Computed values

With r²SCAN, we obtain for BaAg2HfSe4 in I222 a ΔHf of -1.2 eV atom⁻¹.